crystal, method, remark, result
In0.3125Al0.6875As0.5P0.5/gallium arsenide heterojunction (substrate: GaAs(110)), HSE06 + spin-orbit coupling, -, CBO (GaAs relative to In0.3125Al0.6875As0.5P0.5) -0.097 eV; VBO (In0.3125Al0.6875As0.5P0.5 relative to GaAs) -0.511 eV; theoretical band gap Eg of In0.3125Al0.6875As0.5P0.5 1.912 eV; theoretical band gap Eg of GaAs 1.304 eV
AlGaN (81.25% Al)/InGaN (6.25% In) heterojunction (substrate: GaN(0001)), HSE06 + spin-orbit coupling, -, CBO (In0.0625Ga0.9375N relative to Al0.8125Ga0.1875N) -1.199 eV; theoretical band gap Eg of Al0.8125Ga0.1875N 4.669 eV; theoretical band gap Eg of In0.0625Ga0.9375N 2.962 eV
aluminum antimonide/InGaAs (81.25% In) heterojunction (substrate: GaSb(001)), HSE06 + spin-orbit coupling, -, CBO (In0.8125Ga0.1875As relative to AlSb) -1.361 eV; VBO (AlSb relative to In0.8125Ga0.1875As) 0.126 eV; theoretical band gap Eg of AlSb 1.456 eV; theoretical band gap Eg of In0.8125Ga0.1875As 0.221 eV
Al0.0625Ga0.9375P0.875Sb0.125/AlAs on Al0.3125Ga0.6875As(001), HSE06 + spin-orbit coupling, -, CBO (AlAs relative to Al0.0625Ga0.9375P0.875Sb0.125) -0.019 eV; VBO (Al0.0625Ga0.9375P0.875Sb0.125 relative to AlAs) 0.496 eV; theoretical band gap Eg of Al0.0625Ga0.9375P0.875Sb0.125 1.502 eV; theoretical band gap Eg of AlAs 1.979 eV
Zn0.875Cd0.125Se/Hg0.0625Mg0.9375S0.8125Se0.1875 on GaAs(001), HSE06 + spin-orbit coupling, -, CBO (Hg0.0625Mg0.9375S0.8125Se0.1875 relative to Zn0.875Cd0.125Se) 0.296 eV; VBO (Zn0.875Cd0.125Se relative to Hg0.0625Mg0.9375S0.8125Se0.1875) 1.115 eV; theoretical band gap Eg of Zn0.875Cd0.125Se 2.139 eV; theoretical band gap Eg of Hg0.0625Mg0.9375S0.8125Se0.1875 3.550 eV
AlAsSb (75% Sb)/InAsSb (6.25% Sb) heterojunction (substrate: InAs(110)), HSE06 + spin-orbit coupling, -, CBO (InAs0.9375Sb0.0625 relative to AlAs0.25Sb0.75) -1.269 eV; VBO (AlAs0.25Sb0.75 relative to InAs0.9375Sb0.0625) 0.015 eV; theoretical band gap Eg of AlAs0.25Sb0.75 1.474 eV; theoretical band gap Eg of InAs0.9375Sb0.0625 0.221 eV
MgSSe (37.5% Se)/GaAsSb (25% Sb) heterojunction (substrate: InP(110)), HSE06 + spin-orbit coupling, this method failed a lab check: barrier for electrons, CBO (GaAs0.75Sb0.25 relative to MgS0.625Se0.375) -0.783 eV
In0.125Al0.3125Ga0.5625P/aluminum phosphide heterojunction (substrate: AlP(001)), HSE06 + spin-orbit coupling, -, CBO (AlP relative to In0.125Al0.3125Ga0.5625P) -0.378 eV; VBO (In0.125Al0.3125Ga0.5625P relative to AlP) 0.489 eV; theoretical band gap Eg of In0.125Al0.3125Ga0.5625P 2.138 eV; theoretical band gap Eg of AlP 2.250 eV
Zn0.5625Cd0.4375S0.875Te0.125/Hg0.5Zn0.5S0.875Se0.125 heterojunction (substrate: GaAs(001)), HSE06 + spin-orbit coupling, -, CBO (Hg0.5Zn0.5S0.875Se0.125 relative to Zn0.5625Cd0.4375S0.875Te0.125) -0.714 eV; VBO (Zn0.5625Cd0.4375S0.875Te0.125 relative to Hg0.5Zn0.5S0.875Se0.125) 0.131 eV; theoretical band gap Eg of Zn0.5625Cd0.4375S0.875Te0.125 2.050 eV; theoretical band gap Eg of Hg0.5Zn0.5S0.875Se0.125 1.468 eV
Zn0.125Mg0.875S/ZnS0.75Se0.25 on Zn0.125Mg0.875S(001), HSE06 + spin-orbit coupling, -, CBO (ZnS0.75Se0.25 relative to Zn0.125Mg0.875S) -0.342 eV; VBO (Zn0.125Mg0.875S relative to ZnS0.75Se0.25) -1.163 eV; theoretical band gap Eg of Zn0.125Mg0.875S 4.291 eV; theoretical band gap Eg of ZnS0.75Se0.25 2.785 eV
InAlP (31.25% In)/In0.125Al0.875As0.4375P0.5625 heterojunction (substrate: AlAs0.875P0.125(001)), HSE06 + spin-orbit coupling, -, CBO (In0.125Al0.875As0.4375P0.5625 relative to In0.3125Al0.6875P) -0.015 eV; VBO (In0.3125Al0.6875P relative to In0.125Al0.875As0.4375P0.5625) -0.112 eV; theoretical band gap Eg of In0.3125Al0.6875P 2.107 eV; theoretical band gap Eg of In0.125Al0.875As0.4375P0.5625 1.979 eV
sodium tantalate/barium titanate heterojunction (substrate: NaTaO3(001)), a dielectric-dependent hybrid + spin-orbit coupling, this method failed a lab check: barrier for electrons, CBO (BaTiO3 relative to NaTaO3) -0.552 eV
ZnMgS (18.75% Zn)/MgSSe (12.5% Se) heterojunction (substrate: ZnSe(110)), HSE06 + spin-orbit coupling, -, CBO (MgS0.875Se0.125 relative to Zn0.1875Mg0.8125S) 0.160 eV; VBO (Zn0.1875Mg0.8125S relative to MgS0.875Se0.125) -0.044 eV; theoretical band gap Eg of Zn0.1875Mg0.8125S 4.116 eV; theoretical band gap Eg of MgS0.875Se0.125 4.232 eV
SiSn (6.25% Sn)/Si0.21875Ge0.6875Sn0.09375 heterojunction (substrate: Si0.28125Ge0.71875(110)), HSE06 + spin-orbit coupling, -, CBO (Si0.21875Ge0.6875Sn0.09375 relative to Si0.9375Sn0.0625) 0.277 eV; VBO (Si0.9375Sn0.0625 relative to Si0.21875Ge0.6875Sn0.09375) -0.628 eV; theoretical band gap Eg of Si0.9375Sn0.0625 0.904 eV; theoretical band gap Eg of Si0.21875Ge0.6875Sn0.09375 0.552 eV
indium antimonide/InGaSb (81.25% In) heterojunction (substrate: In0.8125Ga0.1875Sb(001)), HSE06 + spin-orbit coupling, -, CBO (In0.8125Ga0.1875Sb relative to InSb) -0.054 eV; VBO (InSb relative to In0.8125Ga0.1875Sb) 0.041 eV; theoretical band gap Eg of InSb 0.100 eV; theoretical band gap Eg of In0.8125Ga0.1875Sb 0.087 eV
AlAs/Al0.6875Ga0.3125As on Al0.6875Ga0.3125As(001), HSE06 + spin-orbit coupling, -, CBO (Al0.6875Ga0.3125As relative to AlAs) 0.170 eV; VBO (AlAs relative to Al0.6875Ga0.3125As) -0.188 eV; theoretical band gap Eg of AlAs 1.986 eV; theoretical band gap Eg of Al0.6875Ga0.3125As 1.968 eV